Q: What does DFT-HSE06 give for C on N's site next to a vacancy of N in Si2N2O (space group Cmc21) (charge -1, spin 1/2, about C1 symmetry, nucleus: Si with 1 O at 1.64 Å and 2 N at 1.72 to 1.75 Å, with the most spin) (remark: the isotropic part lacks core polarization)?
A: The ²⁹Si A-tensor principal component of least magnitude is -755 MHz, the intermediate-magnitude principal value of the ²⁹Si hyperfine tensor is -756 MHz and the largest-magnitude principal component of A(²⁹Si) is -896 MHz.

Task: estimate the DFT-HSE06 result for a V$_{Si}$-Se$_{Si}$ pair in Si (charge +1, spin 1/2, about Cs symmetry, nucleus: Si with 4 Si at 2.35 to 2.36 Å, 5.92 Å from the atom with the most spin, mean of 2 alike) (remark: the isotropic part lacks core polarization).
Answer: ²⁹Si A-tensor principal component of least magnitude -8.84 MHz, intermediate-magnitude principal value of the ²⁹Si hyperfine tensor -9.26 MHz and largest-magnitude principal component of A(²⁹Si) -15.0 MHz

Q: What does DFT-HSE06 give for a V$_{N}$-O$_{N}$ pair in beta-Si$_{3}$N$_{4}$ (space group P6$_{3}$/m) (charge +1, spin 1/2, on the N site with 3 Si at a mean 1.73 Å and the N site with 3 Si at a mean 1.74 Å, about Cs symmetry, nucleus: Si with 3 N at 1.71 Å, 2.51 Å from the atom with the most spin) (remark: this charge is never the stable one; the isotropic part lacks core polarization)?
A: The ²⁹Si A-tensor principal component of least magnitude is -240 MHz, the intermediate-magnitude principal value of the ²⁹Si hyperfine tensor is -242 MHz and the largest-magnitude principal component of A(²⁹Si) is -322 MHz.

Task: estimate the DFT-HSE06 result for a H$_{i}$-Si$_{C}$ pair in 4H-SiC (space group P6$_{3}$mc) (4H polytype, charge 0, spin 1/2, on the hexagonal site of C, about Cs symmetry, nucleus: Si with 4 C at 1.87 to 1.89 Å, 6.48 Å from the atom with the most spin) (remark: this charge is never the stable one; the isotropic part lacks core polarization).
Answer: ²⁹Si A-tensor principal component of least magnitude -17.6 MHz, intermediate-magnitude principal value of the ²⁹Si hyperfine tensor -17.9 MHz and largest-magnitude principal component of A(²⁹Si) -22.2 MHz

Task: estimate the DFT-HSE06 result for N on O's site next to a vacancy of O in HfSiO4 (space group I41/amd) (charge +2, spin 1/2, about Cs symmetry, nucleus: Si with 3 O at 1.63 Å and 1 N at 1.77 Å, 1.77 Å from the atom with the most spin) (remark: the isotropic part lacks core polarization).
Answer: ²⁹Si A-tensor principal component of least magnitude 30.1 MHz, intermediate-magnitude principal value of the ²⁹Si hyperfine tensor 31.1 MHz and largest-magnitude principal component of A(²⁹Si) 33.5 MHz

Task: estimate the DFT-HSE06 result for a C$_{Si}$-B$_{Si}$ pair in quartz (SiO$_{2}$) (space group P3$_{2}$21) (charge 0, spin 1/2, about C1 symmetry, nucleus: Si with 4 O at 1.61 to 1.62 Å, 4.08 Å from the atom with the most spin) (remark: the isotropic part lacks core polarization).
Answer: ²⁹Si A-tensor principal component of least magnitude -2.92 MHz, intermediate-magnitude principal value of the ²⁹Si hyperfine tensor -3.00 MHz and largest-magnitude principal component of A(²⁹Si) -5.04 MHz